Calculated properties

Q: What does DFT (r2SCAN) give for Rh$_3$Tb$_2$Si$_5$ [C2/c]?
A: The imaginary dielectric function ε$_2$ (interband only) at 3 eV is 13 and the imaginary dielectric function ε$_2$ (interband only) at 5 eV is 11.

Q: What does DFT (r2SCAN) give for NbB$_3$ [C2/c]?
A: The imaginary dielectric function ε$_2$ (interband only) at 3 eV is 13 and the imaginary dielectric function ε$_2$ (interband only) at 5 eV is 9.9.

Q: What does DFT (r2SCAN) give for Ga$_4$PtIr$_3$Ca$_2$ [P$\bar{4}$m2]?
A: The imaginary dielectric function ε$_2$ (interband only) at 3 eV is 11 and the imaginary dielectric function ε$_2$ (interband only) at 5 eV is 5.0.

Q: What does DFT (r2SCAN) give for Ag$_5$La$_4$Sr [P4/mmm]?
A: The imaginary dielectric function ε$_2$ (interband only) at 3 eV is 6.9 and the imaginary dielectric function ε$_2$ (interband only) at 5 eV is 5.1.

Q: What does r²SCAN+rVV10 give for CaSb$_2$P [P4mm]?
A: The imaginary dielectric function ε$_2$ (interband only) at 3 eV is 11 and the imaginary dielectric function ε$_2$ (interband only) at 5 eV is 9.6.

Q: What does DFT (r2SCAN) give for Mg3RuRh2In3 [P-62m]?
A: The imaginary dielectric function ε$_2$ (interband only) at 0.5 eV is 96, the imaginary dielectric function ε$_2$ (interband only) at 0.75 eV is 59, the imaginary dielectric function ε$_2$ (interband only) at 1 eV is 35, the imaginary dielectric function ε$_2$ (interband only) at 1.25 eV is 22, the imaginary dielectric function ε$_2$ (interband only) at 1.5 eV is 16 and the imaginary dielectric function ε$_2$ (interband only) at 2 eV is 16.

Q: What does DFT (r2SCAN) give for In$_4$Ag$_4$Mg$_5$ [I4/m]?
A: The imaginary dielectric function ε$_2$ (interband only) at 0.5 eV is 146, the imaginary dielectric function ε$_2$ (interband only) at 0.75 eV is 81, the imaginary dielectric function ε$_2$ (interband only) at 1 eV is 52, the imaginary dielectric function ε$_2$ (interband only) at 1.25 eV is 35, the imaginary dielectric function ε$_2$ (interband only) at 1.5 eV is 41 and the imaginary dielectric function ε$_2$ (interband only) at 2 eV is 17.

Task: estimate the DFT (r2SCAN) result for PtPd$_6$Zr [P4/mmm].
Answer: imaginary dielectric function ε$_2$ (interband only) at 0.5 eV 78, imaginary dielectric function ε$_2$ (interband only) at 0.75 eV 56, imaginary dielectric function ε$_2$ (interband only) at 1 eV 37, imaginary dielectric function ε$_2$ (interband only) at 1.25 eV 26, imaginary dielectric function ε$_2$ (interband only) at 1.5 eV 25 and imaginary dielectric function ε$_2$ (interband only) at 2 eV 33

Q: What does DFT (r2SCAN) give for Ba2IrPtZn6 [Fm-3m]?
A: The imaginary dielectric function ε$_2$ (interband only) at 0.5 eV is 1.4, the imaginary dielectric function ε$_2$ (interband only) at 0.75 eV is 5.7, the imaginary dielectric function ε$_2$ (interband only) at 1 eV is 9.4, the imaginary dielectric function ε$_2$ (interband only) at 1.25 eV is 5.3, the imaginary dielectric function ε$_2$ (interband only) at 1.5 eV is 2.7 and the imaginary dielectric function ε$_2$ (interband only) at 2 eV is 7.2.

Task: estimate the DFT (r2SCAN) result for Ga$_4$Zn$_3$Sc$_2$ [Cmce].
Answer: imaginary dielectric function ε$_2$ (interband only) at 0.5 eV 91, imaginary dielectric function ε$_2$ (interband only) at 0.75 eV 57, imaginary dielectric function ε$_2$ (interband only) at 1 eV 45, imaginary dielectric function ε$_2$ (interband only) at 1.25 eV 44, imaginary dielectric function ε$_2$ (interband only) at 1.5 eV 37 and imaginary dielectric function ε$_2$ (interband only) at 2 eV 26

Task: estimate the DFT (r2SCAN) result for Pd$_2$MgTb$_2$ [P4/mbm].
Answer: imaginary dielectric function ε$_2$ (interband only) at 3 eV 12 and imaginary dielectric function ε$_2$ (interband only) at 5 eV 5.2

Task: estimate the DFT (r2SCAN) result for In$_3$Rh$_2$Mg$_4$ [C2/m].
Answer: imaginary dielectric function ε$_2$ (interband only) at 3 eV 15 and imaginary dielectric function ε$_2$ (interband only) at 5 eV 5.7

Q: What does DFT (r2SCAN) give for Pt$_4$SrB$_4$ [I4/m]?
A: The imaginary dielectric function ε$_2$ (interband only) at 3 eV is 13 and the imaginary dielectric function ε$_2$ (interband only) at 5 eV is 6.1.

Q: What does DFT (r2SCAN) give for AlIrY [Pnma]?
A: The imaginary dielectric function ε$_2$ (interband only) at 0.5 eV is 55, the imaginary dielectric function ε$_2$ (interband only) at 0.75 eV is 39, the imaginary dielectric function ε$_2$ (interband only) at 1 eV is 44, the imaginary dielectric function ε$_2$ (interband only) at 1.25 eV is 34, the imaginary dielectric function ε$_2$ (interband only) at 1.5 eV is 23 and the imaginary dielectric function ε$_2$ (interband only) at 2 eV is 15.

Task: estimate the DFT (r2SCAN) result for NiWZr$_2$ [P4/mmm].
Answer: imaginary dielectric function ε$_2$ (interband only) at 3 eV 15 and imaginary dielectric function ε$_2$ (interband only) at 5 eV 14

Q: What does DFT (r2SCAN) give for FeZr$_6$Si$_2$ [P$\bar{6}$2m]?
A: The imaginary dielectric function ε$_2$ (interband only) at 0.5 eV is 90, the imaginary dielectric function ε$_2$ (interband only) at 0.75 eV is 62, the imaginary dielectric function ε$_2$ (interband only) at 1 eV is 34, the imaginary dielectric function ε$_2$ (interband only) at 1.25 eV is 28, the imaginary dielectric function ε$_2$ (interband only) at 1.5 eV is 25 and the imaginary dielectric function ε$_2$ (interband only) at 2 eV is 20.